Calculated properties

crystal, system, functional, remark, titanium 2p3/2 core-electron binding energy shift (ΔCEBE) from the same level in the substrate [eV]
TiN(100) (clean surface), "surface Ti atom (bonded to 5 N, and to F of the adsorbate; 0.2 Å above the adsorbate-free surface's top heavy atom) beside the adsorbed product of the step WF6 → WF5* + F*, coverage 0.86 × 10¹⁴ cm⁻²", RPBE ΔSCF on r²SCAN+rVV10 geometries, "its lab check passed, but had no case like this; the program warned about the relaxation's electronic state; the product may have lower forms", 0.66